First-principles data

alpha-aluminum(III) oxide, N interstitial defect, charge 0, spin 1/2, about C1 symmetry, nucleus: Al with 5 O at 1.83 to 2.08 Å and 1 N at 1.92 Å, 1.92 Å from the atom with the most spin by DFT-HSE06 (remark: the isotropic part lacks core polarization) -> ²⁷Al Fermi contact coupling A_iso -17.2 MHz, ²⁷Al dipolar hyperfine coupling b (A∥ = a_iso + 2b) 0.69 MHz